First-principles data

With r2SCAN, we obtain for Ni$_3$Au$_4$ (space group #139) ([100] axis strained uniaxially by +2.4%) an average DOS within approximately ±0.2 eV of the Fermi level of 0.753 states/eV per atom, a spin polarization near the Fermi level of -30.25 % and a largest on-site spin moment of 0.642 Bohr magnetons. Calculations on TaRu (space group #123) ((100) biaxial strain, ε = +0.5%) with r2SCAN yield an average DOS within approximately ±0.2 eV of the Fermi level of 0.932 states/eV per atom, a mean Fermi speed of 5.081 10⁵ m/s, a strain-induced change in total energy of 0.950 meV/atom and an average of the two in-plane principal stresses (tension taken as positive) of 2.092 GPa. Calculations on HfN (space group #194) ([0001] axis strained uniaxially by -0.75%) with r2SCAN yield an average DOS within approximately ±0.2 eV of the Fermi level of 0.243 states/eV per atom, a strain-induced change in total energy of 1.074 meV/atom and a σ (uniaxial, tension positive) of -4.134 GPa. With PBEsol+SOC, we obtain for TaCo (space group P4/nmm) an average DOS within approximately ±0.2 eV of the Fermi level of 1.238 states/eV per atom. With LDA, we obtain for rock-salt YSb (space group #225) (cell parameters taken from USb) an average DOS within approximately ±0.2 eV of the Fermi level of 0.148 states/eV per atom. With HSEsol, we obtain for CsCl-type LaSb (space group #221) an average DOS within approximately ±0.2 eV of the Fermi level of 0.463 states/eV per atom. Calculations on delta-Al$_3$Ni$_2$ with LDA yield an average DOS within approximately ±0.2 eV of the Fermi level of 0.263 states/eV per atom. With WC, we obtain for α′-Ag$_3$In an average DOS within approximately ±0.2 eV of the Fermi level of 0.295 states/eV per atom and a mean Fermi speed of 12.22 10⁵ m/s. With revTPSS, we obtain for MgY$_2$Ni$_4$Si$_3$ (space group #115) an average DOS within approximately ±0.2 eV of the Fermi level of 0.658 states/eV per atom. Calculations on Hf$_3$FeRh$_2$ (space group #123) with PBEsol yield an average DOS within approximately ±0.2 eV of the Fermi level of 0.750 states/eV per atom, a spin polarization near the Fermi level of 14.62 % and a largest on-site spin moment of 0.576 Bohr magnetons. Calculations on MgO$_4$ (space group #10) with BEEF-vdW (remark: doubtful: a missing or small moment may come from starting with too little spin, or none) yield an average DOS within approximately ±0.2 eV of the Fermi level of 0.518 states/eV per atom. Calculations on Ta$_9$Cu (space group #65) (1.5 GPa) with r2SCAN-L yield an average DOS within approximately ±0.2 eV of the Fermi level of 1.248 states/eV per atom.